Compound  Case  Theory  Remark  Result
amorphous SiO2 with 4.1 OH per nm²  reaction [C4H9O3P]H* + HfCp(NMe2)3 → [C4H9O3P]Hf(C5H5)(NMe2)2* + HNMe2 (HfCp(NMe2)3 = (cyclopentadienyl)tris(dimethylamido)hafnium) at a full inhibitor layer of butylphosphonic acid (bound by BuPO3H2 + OH* → PC4H10O3* + H2O; 3.4 per nm²), less one molecule per cell,, 1.45 nm² cell  rev-vdW-DF2//r2SCAN+rVV10  not checked against measurements; one patch of a glass that a learned potential made; the slab has a lower form  reaction energy (from the separated reactants to the adsorbed products) -1.58 eV; reaction energy (from the separated reactants to the separated products) -1.07 eV
clean Cu(111)  reaction C2H3O2* → CH3* + CO2 at a full inhibitor layer of acetic acid (bound by AcOH → C2H3O2* + ½ H2; 6.7 per nm²), 1.48 nm² surface unit cell  rev-vdW-DF2//r2SCAN+rVV10  r2SCAN+rVV10 missed its lab check on layers' densities and losses  reaction energy (to the separated products) 0.91 eV
Al(CH3)F* → AlF* + CH3* on Al-terminated Al3Ta(110)  -  optB88-vdW//rev-vdW-DF2  this method puts whole depositions too far uphill  reaction energy (each species adsorbed separately) 0.83 eV
non-crystalline Al2O3 with 7.2 surface OH groups per square nanometer  reaction O-H* + MoCl5 → O-MoCl4* + HCl at a full inhibitor layer of CF3C2H4SH (bound by CF3C2H4SH + OH* → C3H4SF3* + H2O; 2.7 per nm²), less one molecule per cell,, 1.11 nm² surface unit cell  optB88-vdW//r2SCAN+rVV10  not checked against measurements; one patch of a glass that a learned potential made; the slab has a lower form  reaction energy (from the separated reactants to the adsorbed products) -1.10 eV; reaction energy (from the separated reactants to the separated products) -0.68 eV